Simulation summary

At the LAK ΔSCF on r2SCAN geometries level, an O atom (neighbours Ga at 1.94 Å (which has 4 O), Zn at 2.01 Å (4 O), Zn at 2.04 Å (4 O), Ga at 2.14 Å (4 O); 2.61 Å from the defect) at an O vacancy (charge 0; the missing O was bonded to 3 Ga; nearest metals Ga at 1.6 Å, Ga at 1.7 Å, Ga at 2.4 Å, Zn at 3.0 Å and Zn at 3.4 Å) in amorphous Ga-Zn oxide (Ga:Zn = 1:1) (remark: not checked against measurements; a learned potential made the glass) shows an O 1s core-level binding energy shift relative to the O average in the defect-free film of 0.43 eV.
According to PBEsol ΔSCF on HSE06 geometries, an O atom (bonded to 1 Al at 1.74 Å and 2 In at 2.08 to 2.20 Å; 3.1 Å from the defect's centre; 0.1 Å into the bixbyite In2O3 from the interface) at an O vacancy with added F (charge +1; 1.4 Å into the amorphous Al2O3 from the interface) in a stack of a-Al₂O₃/bixbyite In₂O₃(001) (remark: atoms' shifts narrowly missed their lab check; one small model of the interface) has a core-level O 1s binding-energy shift (relative to the mean line inside the bixbyite In2O3 without the defect) of 0.71 eV, an initial-state part of the O 1s shift (relative to the mean line inside the bixbyite In2O3 without the defect) of 0.07 eV and a final-state (screening) part of the O 1s shift (relative to the mean line inside the bixbyite In2O3 without the defect) of 0.64 eV.
According to r2SCAN ΔSCF on HSE06 geometries, an O atom (bonded to 4 Hf at 2.17 to 2.24 Å; 3.1 Å from the defect's centre; 2.6 Å into the monoclinic HfO2 from the interface) at an O vacancy (charge -1; spin moment 1 μB; 0.8 Å into the monoclinic HfO2 from the interface) in a stack of amorphous SiO₂ with a monoclinic HfO₂(001) overlayer (remark: atoms' shifts narrowly missed their lab check; one small model of the interface; the mean of any spin-split line) has a ΔBE of O 1s (reference: mean line inside monoclinic HfO₂, defect absent) of -0.28 eV.
At the HSE06 ΔSCF on r2SCAN geometries level, an O atom (neighbours Ga at 1.87 Å (which has 4 O), Ga at 1.88 Å (4 O), In at 2.07 Å (4 O)) in amorphous InGaZnO_x (In/Ga/Zn molar ratio 10/1/1) (quenched structure 6, no defects) (remark: not checked against measurements; a learned potential made the glass) shows an O 1s core-level binding energy shift relative to the O average in the defect-free film of 1.26 eV.
According to r2SCAN ΔSCF, an O atom (neighbours Zn at 2.02 Å (which has 4 O), In at 2.12 Å (5 O), Zn at 2.16 Å (5 O), In at 2.19 Å (4 O); 2.85 Å from the defect) at an O vacancy (charge 0; the missing O was bonded to 2 In and 1 Zn; nearest metals Zn at 1.6 Å, In at 1.7 Å, In at 1.8 Å, In at 3.3 Å and Zn at 3.6 Å) in a-In-Zn-O (cation ratio In:Zn = 1:2) (remark: not checked against measurements; a learned potential made the glass) has an O 1s core-level binding energy shift relative to the O average in the defect-free film of 0.27 eV.
According to r2SCAN ΔSCF on HSE06 geometries, an O atom (bonded to 1 H at 1.00 Å, 1 Al at 1.74 Å and 1 In at 2.13 Å; bonded to the added H; 2.1 Å into the amorphous InGa3Zn2O8 from the interface) at N on O's site with added H (charge +6; 1.6 Å into the amorphous InGa3Zn2O8 from the interface) in a stack of a-Al₂O₃/a-InGa₃Zn₂O₈ stack (remark: atoms' shifts narrowly missed their lab check; one small model of the interface; includes a wider rearrangement of the stack; an unsure alignment) has a core-level shift (CLS) of O 1s from its mean binding energy inside the pristine (defect-free) amorphous InGa₃Zn₂O₈ of 1.85 eV.
According to r2SCAN ΔSCF on r2SCAN+rVV10 geometries, an O atom (in Cl2MoO2; bonded to Mo, and to Ga of the surface) of reacted MoO2Cl2 (turned into Cl2FMoO2 (with F from the slab, on F and Ga)) on GaN(10-10), with one F on each top Ga and one H on each top N (coverage 1.01 per nm²) (remark: not checked against measurements; other products may be lower) has an EB(O 1s) − EB(O 1s, O bonded to Mo in MoO₂Cl₂ gas) of -1.37 eV, an initial-state component of the O 1s binding energy shift with respect to O bound to Mo in gaseous MoO₂Cl₂ of 0.02 eV and a final-state effect on the O 1s core-electron binding energy shift from O bonded to Mo in gaseous MoO₂Cl₂ of -1.39 eV.
At the PBEsol ΔSCF on r2SCAN+rVV10 geometries level, an O atom (in ClOS; bonded to S, and to Si of the surface) of reacted SOCl2 (split into ClOS (on Si) and Cl (on Si)) on Si(111), with one H on each top Si atom (coverage 0.87 per nm²) (remark: not checked against measurements; other products may be lower) shows an EB(O 1s) − EB(O 1s, O bonded to S in SOCl₂ gas) of -2.42 eV.
According to HSE06 ΔSCF, an O atom (bonded to 3 Al at 1.83 to 2.03 Å; 1.4 Å from the defect's centre; 2.4 Å into the amorphous Al2O3 from the interface at the N face (000-1) of Al0.25Ga0.75N) at an O vacancy (charge +2; 1.7 Å into the amorphous Al2O3 from the interface at the N face (000-1) of Al0.25Ga0.75N) in a stack of Al₂O₃ on (0001)-oriented Al₀.₂₅Ga₀.₇₅N (remark: atoms' shifts narrowly missed their lab check; one small model of the interface; the glass has partly ordered; includes a wider rearrangement of the stack) has a defect-induced shift in the O 1s binding energy of the same atom of 1.47 eV.
According to r2SCAN ΔSCF, an O atom (neighbours Ga at 1.85 Å (which has 4 O), Ga at 1.92 Å (5 O), Ga at 1.95 Å (5 O)) in amorphous Ga₂O₃ (quenched structure 8, no defects) (remark: not checked against measurements; a learned potential made the glass) has an O 1s core-level binding energy shift relative to the O average in the defect-free film of -0.19 eV.
According to HSE06 ΔSCF on r2SCAN geometries, an O atom (of a hydroxyl; neighbours Ga at 1.92 Å (which has 4 O), Zn at 2.11 Å (5 O), Zn at 2.19 Å (4 O); H at 0.987 Å; 0.99 Å from the defect) at interstitial H (charge -1; as a hydroxyl; nearest metals Ga at 2.5 Å, Zn at 2.6 Å, Zn at 2.6 Å, Zn at 2.9 Å and Ga at 2.9 Å) in amorphous InGaZnO_x (In/Ga/Zn molar ratio 1/1/4) (remark: a learned potential made the glass; it may ionize in a larger cell; metals trap two of the electrons, and in HSE06 such forms are almost never as stable as charge +1; without the cell's charged background, about 0.2 eV higher per unit of positive charge) has an O 1s core-level binding energy shift relative to the O average in the defect-free film of 1.69 eV.
At the r2SCAN ΔSCF level, an O atom (neighbours Ga at 1.80 Å (which has 5 O), Zn at 2.00 Å (5 O), In at 2.12 Å (5 O); 3.04 Å from the defect) at an O vacancy (charge +2; the missing O was bonded to 2 Ga and 1 Zn; nearest metals Ga at 1.9 Å, Zn at 2.1 Å, Ga at 2.6 Å, Ga at 3.2 Å and Zn at 3.3 Å) in amorphous InGaZnO_x (In/Ga/Zn molar ratio 1/3/2) (remark: not checked against measurements; a learned potential made the glass; without the cell's charged background, about 0.2 eV higher per unit of positive charge) shows an O 1s core-level binding energy shift relative to the O average in the defect-free film of -0.19 eV.
According to PBEsol ΔSCF on r2SCAN geometries, an O atom (bonded to 4 Hf at 2.12 to 2.29 Å; 4.0 Å from the defect's centre; 4.1 Å into the monoclinic HfO2(010) from the electrode's outer plane) at N on O's site (1.5 Å outside the electrode's outer plane) in a stack of monoclinic-phase HfO₂(010) between two W(110) electrodes (remark: atoms' shifts narrowly missed their lab check; one small model of the interface; atoms move off their sites; the shift's zero is unsure by a few tenths of an eV) has an O 1s CLS vs. the average BE 3–5.5 Å from the metal in defect-free m-HfO₂(010) of 0.45 eV, an initial-state part of the O 1s XPS chemical shift, measured from the mean line position 3–5.5 Å away from the metal in (010)-oriented monoclinic HfO₂ with the defect absent of 0.51 eV and a final-state binding-energy shift ΔE_final of O 1s w.r.t. the site average in pristine m-HfO₂(010) at a distance of 3 to 5.5 Å from the metal of -0.06 eV.
At the HSE06 ΔSCF level, an O atom (bonded to 4 Zr at 2.08 to 2.40 Å; 2.6 Å from the defect's centre; 6.0 Å into the amorphous ZrO2 from the interface) at an O vacancy (charge +2; 5.7 Å into the amorphous ZrO2 from the interface) in a stack of a-ZrO₂/a-Al₂O₃ stack (remark: atoms' shifts narrowly missed their lab check; one small model of the interface; includes a wider rearrangement of the stack) shows a core-level shift (CLS) of O 1s from its mean binding energy inside the pristine (defect-free) amorphous ZrO₂ of 0.32 eV.
According to HSE06 ΔSCF, an O atom (bonded to 1 H at 1.01 Å, 1 Zn at 2.09 Å and 2 In at 2.14 to 2.21 Å; bonded to the added H; 2.3 Å into the amorphous InGaZnO4 from the interface) at a Ga vacancy with added 2 H (charge -1; 2.4 Å into the amorphous InGaZnO4 from the interface) in a stack of a-SiO₂/a-InGaZnO₄ stack (remark: atoms' shifts narrowly missed their lab check; one small model of the interface; includes a wider rearrangement of the stack; atoms move off their sites) has a core-level shift (CLS) of O 1s from its mean binding energy inside the pristine (defect-free) amorphous InGaZnO₄ of 0.92 eV.
According to r2SCAN ΔSCF, the O atom (of those within 4 Å) whose 1s level changes most at an O vacancy (charge +2) in amorphous In-Ga-Zn oxide (In:Ga:Zn = 2:3:1) (remark: not checked against measurements; a learned potential made the glass; without the cell's charged background, about 0.2 eV higher per unit of positive charge; some sites include a lasting rearrangement of the glass) has a site-averaged O 1s CLS (36 sites, site BE minus mean O BE in the defect-free film) of 0.40 eV, an O 1s chemical shift with respect to the average O 1s binding energy in the defect-free film, lowest of 36 sites of -0.71 eV, an O 1s BE shift vs. the defect-free film's O mean (highest of 36 sites) of 1.34 eV, an average O 1s BE shift for the 8 sites with 2 In and 1 Ga nearest neighbors (vs. the O mean in the defect-free film) of 0.02 eV, an average O 1s binding energy shift of the 5 O atoms coordinated by 2 In, 1 Ga and 1 Zn, with respect to the O average in the defect-free film of 0.40 eV and an average O 1s BE shift for the 7 sites with 1 In and 2 Ga nearest neighbors (vs. the O mean in the defect-free film) of 0.70 eV.